| Formula | Case | Functional | Remark | Result |
|---|---|---|---|---|
| the reaction CH3CH2I* → CH2CH2I* + H* on Mo(110) precovered with 2.3 (EtCp) per nm² | 1.75 nm² cell | harmonic transition-state theory on rev-vdW-DF2 | this method missed its lab check on clean surfaces' barriers; the path may rise further; only an estimate, as no saddle converged; may be too fast, as any rise to the separated fragments isn't counted; a reactant or product has no intact minimum; further bonds break past the saddle | log10 of the forward rate constant in s⁻¹ at 200 °C 9.2; log10 of the forward rate constant in s⁻¹ at 300 °C 9.6; log10 of the forward rate constant in s⁻¹ at 400 °C 10.0 |
| step AlH(CH3)2* → Al(CH3)2* + H* on Cp-precovered NiAl(110) (Al/Ni termination, 2.4 Cp nm⁻²) | 1.64 nm² of surface per periodic cell | harmonic transition-state theory on RPBE//rev-vdW-DF2 | the layer rearranges into a higher form than its reference, and a lower one may exist; the search may have missed a lower arrangement of the layer | log10 of the forward rate constant in s⁻¹ at 200 °C 12.1; log10 of the forward rate constant in s⁻¹ at 300 °C 12.3; log10 of the forward rate constant in s⁻¹ at 400 °C 12.4; log10 kb (s⁻¹ per site, unit coverages) at 300 °C 12.9 |
| decomposition of surface-bound CHCHCHCHCO to surface-bound CCHCHCHCO and hydrogen adatom on Pt(111) | - | harmonic transition-state theory on RPBE//rev-vdW-DF2 | - | log10 of the forward rate constant in s⁻¹ at 200 °C 7.3; log10 of the forward rate constant in s⁻¹ at 300 °C 8.3; log10 of the forward rate constant in s⁻¹ at 400 °C 9.1; log10 kb (s⁻¹ per site, unit coverages) at 300 °C 7.2 |
| reaction H2* + F* → HF* + H* on Si-terminated ZrSi2(021) (axes c < a < b) | - | harmonic transition-state theory on RPBE//rev-vdW-DF2 | - | log10(kf/s⁻¹) at 200 °C, per site at unit coverages 1.4; log10(kf/s⁻¹) at 300 °C, per site at unit coverages 3.4; log10(kf/s⁻¹) at 400 °C, per site at unit coverages 4.8; log10 kb (s⁻¹ per site, unit coverages) at 300 °C 7.8 |
| the reaction Hf(CH3O)(MeCp)2(NH2)* → Hf(CH3OH)(MeCp)2(NH)* on Hf/N-terminated HfN(100) | - | harmonic transition-state theory on r2SCAN+rVV10//rev-vdW-DF2 | the same calculation in rev-vdW-DF2 missed its lab check on barriers; the barrier may be far too high, as the path may not begin at the reactant's lowest pose | log10 of the forward rate constant in s⁻¹ at 200 °C -18.8; log10 of the forward rate constant in s⁻¹ at 300 °C -13.2; log10 of the forward rate constant in s⁻¹ at 400 °C -9.2 |
| Rh(cyclo-CCHCHCHCH)* → Rh* + cyclo-CCHCHCHCH* on Rh(211) | - | harmonic transition-state theory on optB88-vdW//rev-vdW-DF2 | the same calculation in rev-vdW-DF2 missed its lab check on barriers; an adsorbate's ring lies on the surface, and has nearly left its metal | log10 of the forward rate constant in s⁻¹ at 200 °C 3.2; log10 of the forward rate constant in s⁻¹ at 300 °C 4.9; log10 of the forward rate constant in s⁻¹ at 400 °C 6.2 |
| decomposition of surface-bound CH3CHCHC to surface-bound CH2CHCHC and hydrogen adatom on Ir(100) | - | harmonic transition-state theory on rev-vdW-DF2 | this method missed its lab check on barriers | log10 of the forward rate constant in s⁻¹ at 200 °C 8.3; log10 of the forward rate constant in s⁻¹ at 300 °C 9.0; log10 of the forward rate constant in s⁻¹ at 400 °C 9.5; log10 kb (s⁻¹ per site, unit coverages) at 300 °C 5.9 |
| SiCl4* → SiCl3* + Cl* on the Si-terminated CoSi2(111) surface with 1.3 iPr-amd/nm² preadsorbed | 1.49 nm² cell, iPr-amd: N,N'-diisopropylacetamidinate | harmonic transition-state theory on rev-vdW-DF2 | this method missed its lab check on clean surfaces' barriers; the saddle is mainly another motion than the bond's breaking; may be too fast, as any rise to the separated fragments isn't counted | log10 of the forward rate constant in s⁻¹ at 200 °C 2.0; log10 of the forward rate constant in s⁻¹ at 300 °C 3.8; log10 of the forward rate constant in s⁻¹ at 400 °C 5.1; common logarithm of the reaction probability per surface collision from the gas phase at 300 °C, layer blocking not included -8.3 |
| elementary step CH3CH(CH3)OH* → CH3CH(CH2)OH* + H* on F-covered Ru(0001) with 11.8 preadsorbed F atoms per nm² | 1.02 nm² of surface per periodic cell | harmonic transition-state theory on optB88-vdW//rev-vdW-DF2 | the same calculation in rev-vdW-DF2 missed its lab check on clean surfaces' barriers; the barrier may be too high, as the path starts above the reactants' lowest state; may be too fast, as any rise to the separated fragments isn't counted | log10 of the forward rate constant in s⁻¹ at 200 °C -3.5; log10 of the forward rate constant in s⁻¹ at 300 °C -0.8; log10 of the forward rate constant in s⁻¹ at 400 °C 1.1 |
| MoOBr* → MoBr* + O* on Si-terminated Mo3Si(110) with 8.9 O nm⁻² preadsorbed | 1.35 nm² of surface per periodic cell | harmonic transition-state theory on RPBE//rev-vdW-DF2 | the surface itself rearranges; the layer has a lower arrangement that the search missed; the layer rearranges into a higher form than its reference, and a lower one may exist | log10 of the forward rate constant in s⁻¹ at 200 °C 5.7; log10 of the forward rate constant in s⁻¹ at 300 °C 7.0; log10 of the forward rate constant in s⁻¹ at 400 °C 7.9 |
| Al(CH3)3(ads) → Al(CH3)2(ads) + CH3(ads) on mixed-terminated (Al/Ru) RuAl(110) | - | harmonic transition-state theory on rev-vdW-DF2 | this method missed its lab check on barriers; further bonds break past the saddle | log10 of the forward rate constant in s⁻¹ at 200 °C 11.5; log10 of the forward rate constant in s⁻¹ at 300 °C 11.6; log10 of the forward rate constant in s⁻¹ at 400 °C 11.7; log10 kb (s⁻¹ per site, unit coverages) at 300 °C 7.7; log10 of the reaction probability per gas-surface collision at 300 °C 0.0 |
| dissociation of adsorbed SiH3CH2CHCH2 into adsorbed SiH2CH2CHCH2 and H on Ni/Si-terminated NiSi(010) (b < a < c setting) | - | harmonic transition-state theory on RPBE//rev-vdW-DF2 | - | log10 of the forward rate constant in s⁻¹ at 200 °C 12.0; log10 of the forward rate constant in s⁻¹ at 300 °C 12.2; log10 of the forward rate constant in s⁻¹ at 400 °C 12.4; log10 kb (s⁻¹ per site, unit coverages) at 300 °C 9.8; log10 of the reaction probability per gas-surface collision at 300 °C 0.0 |
| decomposition of surface-bound CH3NH2 to surface-bound CH3 and NH2 on silicon-terminated Mo5Si3(110) | - | harmonic transition-state theory on RPBE//rev-vdW-DF2 | only an estimate, as no saddle converged | log10 of the forward rate constant in s⁻¹ at 200 °C -0.8; log10 of the forward rate constant in s⁻¹ at 300 °C 1.7; log10 of the forward rate constant in s⁻¹ at 400 °C 3.5; log10 kb (s⁻¹ per site, unit coverages) at 300 °C -6.6; log10 of the reaction probability per gas-surface collision at 300 °C -12.1 |
| reaction SiH3N(CH3)2* → N(CH3)2* + SiH3* on Si-terminated PtSi(011) (axes b < a < c) precovered with 3.8 CH2CHCH2 per nm² | 1.58 nm² of surface per periodic cell | harmonic transition-state theory on rev-vdW-DF2 | this method missed its lab check on clean surfaces' barriers; may be too fast, as any rise to the separated fragments isn't counted | log10 of the forward rate constant in s⁻¹ at 200 °C 5.8; log10 of the forward rate constant in s⁻¹ at 300 °C 6.5; log10 of the forward rate constant in s⁻¹ at 400 °C 7.0 |
| TiSi2(131) surface step HCO(ad) → CH(ad) + O(ad) (Strukturbericht C54, Si/Ti-terminated, cell edges a < b < c) | - | harmonic transition-state theory on r2SCAN+rVV10//rev-vdW-DF2 | the same calculation in rev-vdW-DF2 missed its lab check on barriers | log10 of the forward rate constant in s⁻¹ at 200 °C 3.5; log10 of the forward rate constant in s⁻¹ at 300 °C 5.2; log10 of the forward rate constant in s⁻¹ at 400 °C 6.4; log10 kb (s⁻¹ per site, unit coverages) at 300 °C -10.4 |
| the reaction AlClI3* → AlI3* + Cl* on Al-terminated D023-ZrAl3(110) | - | harmonic transition-state theory on rev-vdW-DF2 | this method missed its lab check on barriers; an earlier saddle may be higher | log10 of the forward rate constant in s⁻¹ at 200 °C 5.8; log10 of the forward rate constant in s⁻¹ at 300 °C 7.0; log10 of the forward rate constant in s⁻¹ at 400 °C 7.8; log10 kb (s⁻¹ per site, unit coverages) at 300 °C -2.7 |
| the reaction SiH3Cl* → SiH3* + Cl* on Co/Si-terminated CoSi(100) precovered with 2.6 acac per nm² | 1.56 nm² cell, acac: acetylacetonate | harmonic transition-state theory on rev-vdW-DF2 | this method missed its lab check on clean surfaces' barriers; the barrier may be too high, as the path starts above the reactants' lowest state | log10 of the forward rate constant in s⁻¹ at 200 °C 5.3; log10 of the forward rate constant in s⁻¹ at 300 °C 6.6; log10 of the forward rate constant in s⁻¹ at 400 °C 7.5; log10 kb (s⁻¹ per site, unit coverages) at 300 °C 5.8; common logarithm of the reaction probability per surface collision from the gas phase at 300 °C, layer blocking not included -6.1 |
| rearrangement of adsorbed Ta(NH3)I to adsorbed Ta(NH2)(HI) on the N-terminated (10-11) surface of ε-TaN | - | harmonic transition-state theory on r2SCAN+rVV10//rev-vdW-DF2 | the same calculation in rev-vdW-DF2 missed its lab check on barriers; the path's real top is probably higher; only an estimate, as no saddle converged | log10 of the forward rate constant in s⁻¹ at 200 °C -4.7; log10 of the forward rate constant in s⁻¹ at 300 °C -1.7; log10 of the forward rate constant in s⁻¹ at 400 °C 0.4; log10 of the reverse rate constant in s⁻¹ at 300 °C 9.5 |
| the reaction cyclo[CCCCHCHCH]* → cyclo[CCCCCHCH]* + H* on Si/Ti-terminated Ti5Si3(0001) | - | harmonic transition-state theory on r2SCAN+rVV10//rev-vdW-DF2 | the same calculation in rev-vdW-DF2 missed its lab check on barriers; run without spin, with rev-vdW-DF2's change with spin added; the program warned about an electronic state | log10 of the forward rate constant in s⁻¹ at 200 °C -11.1; log10 of the forward rate constant in s⁻¹ at 300 °C -6.8; log10 of the forward rate constant in s⁻¹ at 400 °C -3.7; log10 kb (s⁻¹ per site, unit coverages) at 300 °C -5.2 |
| reaction Al(CH3CH(CH2)CH3)Cl* → AlCl* + CH3CH(CH2)CH3* on Al/Cu-terminated θ-CuAl2(101) | - | harmonic transition-state theory on r2SCAN+rVV10//rev-vdW-DF2 | the same calculation in rev-vdW-DF2 missed its lab check on barriers | log10 of the forward rate constant in s⁻¹ at 200 °C 6.9; log10 of the forward rate constant in s⁻¹ at 300 °C 7.9; log10 of the forward rate constant in s⁻¹ at 400 °C 8.5; log10 kb (s⁻¹ per site, unit coverages) at 300 °C 7.2 |
| reaction Ni(CH3N(CH3)CH2C(CH3)O)(dmap)* → Ni(dmap)* + CH3N(CH3)CH2C(CH3)O* on Ni-terminated δ-Ni2Si(100) (axes b < a < c) | dmap: 1-dimethylamino-2-propoxide | harmonic transition-state theory on optB88-vdW//rev-vdW-DF2 | the same calculation in rev-vdW-DF2 missed its lab check on barriers | log10 of the forward rate constant in s⁻¹ at 200 °C 9.7; log10 of the forward rate constant in s⁻¹ at 300 °C 10.4; log10 of the forward rate constant in s⁻¹ at 400 °C 10.9; log10 kb (s⁻¹ per site, unit coverages) at 300 °C 4.3 |
| the reaction H2* + Br* → HBr* + H* on Mo/Si-terminated tetragonal MoSi2(110) | - | harmonic transition-state theory on optB88-vdW//rev-vdW-DF2 | the same calculation in rev-vdW-DF2 missed its lab check on barriers | log10(kf/s⁻¹) at 200 °C, per site at unit coverages -1.8; log10(kf/s⁻¹) at 300 °C, per site at unit coverages 0.6; log10(kf/s⁻¹) at 400 °C, per site at unit coverages 2.4; log10 kb (s⁻¹ per site, unit coverages) at 300 °C 12.0 |
| reaction Ru(CO)4* → Ru(CO)3* + CO* on Ru/Si-terminated CsCl-type RuSi(110) precovered with 5.1 Cl per nm² | 0.97 nm² of surface per periodic cell | harmonic transition-state theory on rev-vdW-DF2 | this method missed its lab check on clean surfaces' barriers; the layer rearranges into a higher form than its reference, and a lower one may exist; the barrier may be too high, as the path starts above the reactants' lowest state; the saddle has no imaginary mode on a rigid slab; may be too fast, as any rise to the separated fragments isn't counted | log10 of the forward rate constant in s⁻¹ at 200 °C 4.4; log10 of the forward rate constant in s⁻¹ at 300 °C 5.7; log10 of the forward rate constant in s⁻¹ at 400 °C 6.7 |
| the reaction SiBrCl2* → SiCl2* + Br* on Si-terminated HfSi(210) (axes b < c < a) | - | harmonic transition-state theory on rev-vdW-DF2 | this method missed its lab check on barriers | log10 of the forward rate constant in s⁻¹ at 200 °C 12.1; log10 of the forward rate constant in s⁻¹ at 300 °C 12.2; log10 of the forward rate constant in s⁻¹ at 400 °C 12.2; log10 kb (s⁻¹ per site, unit coverages) at 300 °C 9.3 |
| surface reaction Si2H6(ads) → 2 SiH3(ads) on Si-terminated NiSi2(111) with 7.8 CO per nm² coadsorbed | 1.15 nm² of surface per periodic cell | harmonic transition-state theory on RPBE//rev-vdW-DF2 | the surface itself rearranges; the layer rearranges into a lower form than its reference; the layer has a lower arrangement that the search missed; counts from the reactant's rearranged layer; the top may be too high, as its layer is in a higher form than the reactant's; the layer is metastable; the reactant is unbound in this method, so this means little | log10 of the forward rate constant in s⁻¹ at 200 °C -6.7; log10 of the forward rate constant in s⁻¹ at 300 °C -3.6; log10 of the forward rate constant in s⁻¹ at 400 °C -1.4 |
| the reaction RhCl3* → RhCl2* + Cl* on Si-terminated MnP-type RhSi(011) (axes b < a < c) precovered with 20.2 Rh per nm² | 1.58 nm² cell | harmonic transition-state theory on rev-vdW-DF2 | this method missed its lab check on clean surfaces' barriers; an adsorbed state may be short-lived; it may split as it lands; the saddle is mainly another motion than the bond's breaking; may be too fast, as any rise to the separated fragments isn't counted | log10 of the forward rate constant in s⁻¹ at 200 °C 10.4; log10 of the forward rate constant in s⁻¹ at 300 °C 10.8; log10 of the forward rate constant in s⁻¹ at 400 °C 11.0 |
| reaction Al(N(CH3)2)2(acac)* → Al(N(CH3)2)(acac)* + N(CH3)2* on Al-terminated Ni2Al3(10-11) | acac: acetylacetonate | harmonic transition-state theory on rev-vdW-DF2 | this method missed its lab check on barriers | log10 of the forward rate constant in s⁻¹ at 200 °C 8.3; log10 of the forward rate constant in s⁻¹ at 300 °C 9.2; log10 of the forward rate constant in s⁻¹ at 400 °C 9.8; log10 kb (s⁻¹ per site, unit coverages) at 300 °C 7.1; log10 of the reaction probability per gas-surface collision at 300 °C 0.0 |
| the reaction ScCp3* → ScCp2* + (Cp)* on Al/Sc-terminated Al3Sc(111) precovered with 3.4 C2H5 per nm² | 2.03 nm² cell | harmonic transition-state theory on RPBE//rev-vdW-DF2 | the layer rearranges into a higher form than its reference, and a lower one may exist; only an estimate, as no saddle converged; may be too fast, as any rise to the separated fragments isn't counted; the reactant is unbound in this method, so this means little | log10 of the forward rate constant in s⁻¹ at 200 °C 8.1; log10 of the forward rate constant in s⁻¹ at 300 °C 8.7; log10 of the forward rate constant in s⁻¹ at 400 °C 9.2 |
| Cl elimination from adsorbed SiHCl3 to adsorbed SiHCl2 on Si-terminated IrSi(011) (lattice axes b < a < c) carrying 5.1 F/nm² | 1.57 nm² of surface per periodic cell | harmonic transition-state theory on optB88-vdW//rev-vdW-DF2 | the same calculation in rev-vdW-DF2 missed its lab check on clean surfaces' barriers; the saddle has no imaginary mode on a rigid slab; the saddle is mainly another motion than the bond's breaking | log10 of the forward rate constant in s⁻¹ at 200 °C 0.0; log10 of the forward rate constant in s⁻¹ at 300 °C 2.0; log10 of the forward rate constant in s⁻¹ at 400 °C 3.4; log10 kb (s⁻¹ per site, unit coverages) at 300 °C -1.2; common logarithm of the reaction probability per surface collision from the gas phase at 300 °C, layer blocking not included -9.3 |